Computed values

ordered Mg0.5Cd0.5Te (I-42d) / DFT-LDA / cell volume per atom 33 A^3/atom